First-principles data

At the r2SCAN+rVV10 level, K1 Pu1 Se2 (space group No. 166) shows a conduction-band density-of-states effective mass of 15 mₑ, an effective conduction band density of states (300 K) of 1.5e+21 per cm³, a splitting between the lowest CB and the next like-spin CB of 0.04 eV, a spin splitting between the conduction band edges of 1.15 eV, a hole effective mass m$_p$* of 0.51 mₑ and a m$_{dh}$* of 0.46 mₑ.

According to DFT-r2SCAN, In3 Ni1 (space group No. 62) has a density of states at the Fermi energy of 0.34 per eV per atom.

According to DFT-r2SCAN, C$_8$H$_6$Br$_2$CdN$_4$ (space group No. 63) has a band gap E$_g$ neglecting spin-orbit coupling (r2SCAN) of 2.00 eV.

According to DFT-r2SCAN, Cu1 La2 Mg4 Pt1 (space group No. 38) has a Mg–Cu nearest-neighbor distance of 2.78 Å, a Mg–Pt nearest-neighbor distance of 2.80 Å, a La–Pt nearest-neighbor distance of 2.94 Å and a La–Cu nearest-neighbor distance of 2.97 Å.

According to DFT-r2SCAN, O6 Pt1 Ru1 Sr1 (space group No. 149) has a Ru–O nearest-neighbor distance of 1.93 Å, a Pt–O nearest-neighbor distance of 1.98 Å and a Sr–O nearest-neighbor distance of 2.53 Å.

According to DFT-r2SCAN, Ir4 La2 Sb3 Zn1 (space group No. 115) has an average interband contribution to Im(ε) in the 800–2500 nm range of 26.

According to DFT-r2SCAN, Al1 Se4 Y5 (space group No. 87) has a ρλ along the worst axis of 26.8 ×10⁻¹⁶ Ω m².

According to DFT-r2SCAN, Ag1 Ca2 Mg1 N1 (space group No. 123) has a compression modulus of 60 GPa.